Computed values

Task: estimate the HSE06-D3(BJ)//r2SCAN+rVV10 result for the reaction [C4H9S]* + Hf(NMe2)4 → NMe2* + [C4H9S]Hf(NMe2)3 (Hf(NMe2)4 = tetrakis(dimethylamido)hafnium) at a full inhibitor layer of butanethiol (bound by BuSH + OH* → C4H9S* + H2O; 3.3 per nm²), less one molecule per cell, on amorphous HfO2 with 6.7 OH per nm² (1.19 nm² cell) (remark: not checked against measurements; from a constrained structure, not a true saddle; one patch of a glass that a learned potential made; the products lie above the transition state; the top may be a constrained point on the way into the layer).
Answer: energy of the transition state with respect to the separated reactants -0.43 eV

Task: estimate the optB88-vdW//r2SCAN+rVV10 result for the reaction Mo(NtBu)2(NMe2)2 → Mo(NtBu)(NMe2)2* + NtBu* (Mo(NtBu)2(NMe2)2 = bis(tert-butylimido)bis(dimethylamido)molybdenum) at a full inhibitor layer of ethanol (bound by EtOH → C2H5O* + ½ H2; 6.7 per nm²), less one molecule per cell, on bare W(110) slab (1.48 nm² cell) (remark: not checked against measurements; from a constrained structure, not a true saddle; its electronic state is in doubt; the reference layer relaxed to a lower form).
Answer: energy of the transition state with respect to the separated reactants 5.01 eV, E_TS − E_IS, with the adsorbed state as initial state (IS) 6.06 eV and inhibitor-induced shift in transition-state energy (inhibited minus uninhibited surface, each at its best site) 9.51 eV

Task: estimate the rev-vdW-DF2//r2SCAN+rVV10 result for the reaction O-H* + Mo(PhEt)2 → O-Mo(PhEt)(PhEt·H)* (Mo(PhEt)2 = bis(ethylbenzene)molybdenum) at a full inhibitor layer of acetic acid (bound by AcOH + OH* → C2H3O2* + H2O; 3.4 per nm²) on non-crystalline SiO2 with 4.1 surface OH groups per square nanometer (1.45 nm² cell) (remark: not checked against measurements; a spectator ligand has slipped on or left its metal; one patch of a glass that a learned potential made; the slab has a lower form).
Answer: energy of the transition state with respect to the separated reactants 1.36 eV, E_TS − E_IS, with the adsorbed state as initial state (IS) 1.92 eV, inhibitor-induced shift in transition-state energy (inhibited minus uninhibited surface, each at its best site) 1.40 eV and ΔE_r for forming the adsorbed products from the non-interacting reactants 1.45 eV

Q: What does rev-vdW-DF2//r2SCAN+rVV10 give for the reaction [C2H3O]* + Hf(NMe2)4 → NMe2* + [C2H3O]Hf(NMe2)3* (Hf(NMe2)4 = tetrakis(dimethylamido)hafnium) at a full inhibitor layer of acetic acid (bound by AcOH → C2H3O* + O* + ½ H2; 3.9 per nm²) on bare Mo(110) slab (1.54 nm² cell) (remark: not checked against measurements)?
A: The energy of the transition state with respect to the separated reactants is 0.38 eV, the E_TS − E_IS, with the adsorbed state as initial state (IS) is 1.14 eV and the ΔE_r for forming the adsorbed products from the non-interacting reactants is -0.25 eV.

Task: estimate the PBE0-D3(BJ) on r2SCAN+rVV10 geometries result for the reaction B-C + H2O → B-OH + H-C of one molecule with one B-C bond in amorphous SiBCN (hydrogen content 8 at.%, cell composition Si28B24N54C8H10) (mean over 3 typical bonds) (remark: barely checked against measurements; the glass is a bond-switching model; this glass's gap and easiest reactions may be those of defects; probably about 0.2 eV too low, to judge by coupled cluster on molecules; many such bonds gave no path; at some sites a higher saddle may lie on the way).
Answer: relative TS energy ΔE_TS (w.r.t. the gas-phase reactant and guest-free glass) 1.17 eV and activation energy E_a from the lowest-energy pre-reaction state at the bond 1.75 eV

Q: What does rev-vdW-DF2//r2SCAN+rVV10 give for the reaction [C4H7O]* + Ru(EtCp)2 → EtCp* + [C4H7O]Ru(EtCp)* (Ru(EtCp)2 = bis(ethylcyclopentadienyl)ruthenium) at a full inhibitor layer of butanal (bound by butanal → C4H7O* + ½ H2; 5.6 per nm²), less one molecule per cell, on pristine (100) surface of TiN (1.78 nm² cell) (remark: not checked against measurements; from a constrained structure, not a true saddle)?
A: The energy of the transition state with respect to the separated reactants is 4.06 eV and the E_TS − E_IS, with the adsorbed state as initial state (IS) is 4.57 eV.

Task: estimate the optB88-vdW//r2SCAN+rVV10 result for the reaction [C4H12NSi]* + Mo(C6H6)2 → [C4H12NSi]Mo(C6H6)* + C6H6 at a full inhibitor layer of bis(dimethylamino)dimethylsilane (bound by SiMe2(NMe2)2 + H* → SiC4H12N* + C2H7N; 1.8 per nm²) on non-crystalline Al2O3 with 7.2 surface OH groups per square nanometer (1.11 nm² cell) (remark: not checked against measurements; a structure isn't fully relaxed; from a constrained structure, not a true saddle; one patch of a glass that a learned potential made; the slab has a lower form; the true top may be higher).
Answer: energy of the transition state with respect to the separated reactants 1.49 eV

Q: What does r2SCAN+rVV10 give for the reaction O-H* + Hf(NMe2)4 → O-Hf(NMe2)3* + HNMe2 (Hf(NMe2)4 = tetrakis(dimethylamido)hafnium) at a full inhibitor layer of (dimethylamino)trimethylsilane (bound by SiMe3(NMe2) + H* → SiC3H9* + C2H7N; 2.7 per nm²) on a-WO3 surface (4.1 OH nm⁻²) representing the native oxide of tungsten (1.46 nm² cell) (remark: not checked against measurements; a surface atom is drawn up, over an unknown barrier; from a constrained structure, not a true saddle; one patch of a glass that a learned potential made; the true top may be higher)?
A: The energy of the transition state with respect to the separated reactants is 2.61 eV, the E_TS − E_IS, with the adsorbed state as initial state (IS) is 3.29 eV and the inhibitor-induced shift in transition-state energy (inhibited minus uninhibited surface, each at its best site) is 4.01 eV.

Q: What does r2SCAN+rVV10 give for the reaction Ru(cymene)(chd) → C16H21Ru* + H* (by C-H scission; Ru(cymene)(chd) = (1,3-cyclohexadiene)(p-cymene)ruthenium) at a full inhibitor layer of acetylacetone (enol) (bound by Hacac → C5H7O2* + ½ H2; 2.5 per nm²), less one molecule per cell, on bare Ru(0001) (1.57 nm² cell) (remark: not checked against measurements; the top may be a constrained point on the way into the layer)?
A: The energy of the transition state with respect to the separated reactants is -0.18 eV, the E_TS − E_IS, with the adsorbed state as initial state (IS) is 0.87 eV and the inhibitor-induced shift in transition-state energy (inhibited minus uninhibited surface, each at its best site) is 2.19 eV.

Q: What does rev-vdW-DF2//r2SCAN+rVV10 give for the reaction RuO4 → RuO3* + O* at a full inhibitor layer of (dimethylamino)dimethyl(octyl)silane (bound by SiMe2(nOct)(NMe2) → SiC12H28N* + ½ H2; 1.3 per nm²) on bare Cu(111) slab (1.48 nm² cell) (remark: not checked against measurements)?
A: The energy of the transition state with respect to the separated reactants is -2.03 eV, the E_TS − E_IS, with the adsorbed state as initial state (IS) is 0.86 eV, the inhibitor-induced shift in transition-state energy (inhibited minus uninhibited surface, each at its best site) is -0.24 eV and the ΔE_r for forming the adsorbed products from the non-interacting reactants is -2.08 eV.

Q: What does HSE06-D3(BJ)//r2SCAN+rVV10 give for the reaction Ru(tmm)(CO)3 → Ru(tmm)(CO)2* + CO (Ru(tmm)(CO)3 = tricarbonyl(trimethylenemethane)ruthenium) at a full inhibitor layer of aniline (bound by aniline + OH* → C6H6N* + H2O; 2.3 per nm²) on hydroxylated monoclinic ZrO2(-111) facet bearing 4.5 bridging OH groups per square nanometer (1.33 nm² cell) (remark: not checked against measurements)?
A: The energy of the transition state with respect to the separated reactants is 1.30 eV, the E_TS − E_IS, with the adsorbed state as initial state (IS) is 2.19 eV, the inhibitor-induced shift in transition-state energy (inhibited minus uninhibited surface, each at its best site) is 0.58 eV and the ΔE_r for forming the adsorbed products from the non-interacting reactants is 0.81 eV.

Task: estimate the r2SCAN+rVV10 result for the reaction P=O + NH3 → P(NH2)-OH of one molecule with one P=O bond in borophosphosilicate glass with a 3:2:14 molar ratio of boron to phosphorus to silicon (model composition Si28B6P4O75) (mean over 3 typical bonds) (remark: barely checked against measurements; the glass is a bond-switching model; probably about 0.2 eV too low, to judge by coupled cluster on molecules).
Answer: relative TS energy ΔE_TS (w.r.t. the gas-phase reactant and guest-free glass) 1.39 eV

Q: What does r2SCAN+rVV10 give for the reaction N-H* + HfCp(NMe2)3 → N-Hf(C5H5)(NMe2)2* + HNMe2 (HfCp(NMe2)3 = (cyclopentadienyl)tris(dimethylamido)hafnium) at a full inhibitor layer of CF3COOH (bound by CF3COOH + NH2* → C2O2F3* + NH3; 3.4 per nm²), less one molecule per cell, on non-crystalline Si3N4 with 4.3 surface NH2 and 4.3 surface NH per square nanometer (1.16 nm² cell) (remark: not checked against measurements; an unconfirmed saddle; its edge-sharing tetrahedra may be unusually reactive; one patch of a glass that a learned potential made; the slab has a lower form)?
A: The energy of the transition state with respect to the separated reactants is 0.43 eV, the E_TS − E_IS, with the adsorbed state as initial state (IS) is 1.46 eV and the inhibitor-induced shift in transition-state energy (inhibited minus uninhibited surface, each at its best site) is 0.91 eV.

Q: What does HSE06-D3(BJ)//r2SCAN+rVV10 give for the reaction SiH2(g) + H* → SiH3* (insertion in a surface bond) at a surface Si atom on H-covered (11-20) surface of 4H-SiC (1.07 nm² cell) (remark: not checked against measurements; a structure isn't fully relaxed)?
A: The E_TS − E(separated reactants) is -1.08 eV.